DFT results

Q: What does PBEsol give for tetragonal Li$_3$Hg$_2$In$_3$Se$_8$ in P$\bar{4}$?
A: The shear modulus (Hill average) is 13.17 GPa, the Young's modulus (Hill average) is 35.29 GPa, the elastic constant C11 is 45.63 GPa, the elastic constant C12 is 30.46 GPa, the elastic constant C13 is 32.57 GPa and the elastic constant C33 is 49.32 GPa.

Q: What does MACE-MPA-0 (machine-learned potential) give for monoclinic Ag$_2$SiTe$_3$ in Cc (remark: without LO-TO splitting)?
A: The highest zone-center phonon is 324 cm-1.